diamond-cubic Ge (space group Fd-3m), vacancy of Ge next to interstitial H, at the measured lattice, charge 0, spin 1/2, about Cs symmetry, nucleus: Ge with 4 Ge at 2.45 Å, 4.14 Å from the atom with the most spin
functional: HSE06
remark: probably depends on the cell's size; sensitive to the k-mesh; rough, as it's sensitive to the k-mesh; the isotropic part lacks core polarization
⁷³Ge hyperfine principal value A_1 (ordered by increasing magnitude): -4.34 MHz
germanium-73 hyperfine tensor eigenvalue with the middle absolute value: -4.48 MHz
principal ⁷³Ge HFCC of greatest magnitude: -10.7 MHz

rutile GeO2 (space group P42/mnm), Y on Ge's site, charge +1, spin 1, about C2v symmetry, nucleus: Ge with 6 O at 1.83 to 1.98 Å, 1.98 Å from the atom with the most spin, mean of 2 alike
functional: HSE06
remark: the isotropic part lacks core polarization
⁷³Ge hyperfine principal value A_1 (ordered by increasing magnitude): 3.38 MHz
germanium-73 hyperfine tensor eigenvalue with the middle absolute value: 3.54 MHz
principal ⁷³Ge HFCC of greatest magnitude: 3.74 MHz